compound; symmetry; case; functional; remark; calculated electronic band gap [eV]
V3Zn; Pm-3n; -; HSE06 hybrid DFT; -; 0.00
MgAg2In; Fm-3m; -; HSE06 hybrid DFT; -; 0.00
Ba2YAg5S6; C2/m; +1% biaxial strain in the (010) plane, other dimensions held; GAM; -; 1.57
BaTiP2S8; P-3; +3% biaxial strain in the (0001) plane; r2SCAN meta-GGA; -; 0.96
ordered Sc0.5In0.25Al0.25N; Cmmm; -; HSE06 hybrid DFT; -; 2.08
Sr2NiAl; R3m; -; HSE06 hybrid DFT; -; 0.00
MoVTe4; P-6m2; -; optB88-vdW; -; 0.00
PbMgSeTe; R3m; on the lattice of PbCdSeTe; r²SCAN0; -; 1.78
Mg2SrO3; P-3m1; -; rSCAN; -; 3.82
ordered In0.25Ga0.5Al0.25As; Amm2; -2% uniaxial strain along [100]; HSE06 hybrid DFT; -; 1.08
TiGaSi; Cmcm; -2.4% biaxial strain in the (001) plane; HSE06 hybrid DFT; -; 0.00
ordered Ge0.6Sn0.4Se0.2Te0.8; I4mm; -; HSE06 hybrid DFT; -; 0.24
MgCd3Hg2Te6; P3m1; -; HISS+SOC; -; 0.88
In2Sb2TeSe5; Pm; -; r²SCAN+D3(BJ); -; 0.61
Ge2C3; C2/m; -; DFT (PBEsol); doubtful: two programs disagree under PBEsol; 0.20
Sn6STe5; P-3m1; -4.5% biaxial strain in the (10-10) plane, other dimensions held; HSE06 hybrid DFT; -; 0.00
Cd2GaPN4; Pmn21; on the lattice of Cd2InPN4; HSE06 hybrid DFT; -; 1.68
TaW2MoSi8; Cmmm; -; HSE06 hybrid DFT; -; 0.00
ScRbO2; P63/mmc; -; MS0; -; 1.61
RbLaTl2I6; R3; -; revM06; doubtful: it relaxed to a cell whose proportions differ from the given one's by over 8%; 5.63
Cd2YPO6; R-3; -; M05-2X; -; 7.15
MgCd2Se2Te; Imm2; -; TM; -; 1.25
Sb2Se2Te; R3m; -; HSE06+D3(BJ); -; 0.45
AlBN2; Pmn21; at 8 GPa; HSE06 hybrid DFT; -; 5.71
ordered Sc0.25Ga0.5Al0.25N; P-4m2; -3% biaxial strain in the (110) plane; HSE06 hybrid DFT; -; 3.57
ScPdNi4; F-43m; -3% uniaxial strain along [110]; HSE06 hybrid DFT; -; 0.00
ordered In0.5Al0.25Ga0.25Se; I-42m; -; HSE06 hybrid DFT; -; 0.00
TiIrZnAl; F-43m; -; AK13; -; 0.37
FeTaF6; Fm-3m; -; LDA+U; -; 0.00
GaAl2As2Sb; P3m1; -; HSE06 hybrid DFT; -; 0.65
scheelite-type BaWO4; I41/a; at 1.5 GPa; optPBE-vdW; -; 4.60
Na3As-type Na3P; -; -; TPSSh; -; 1.02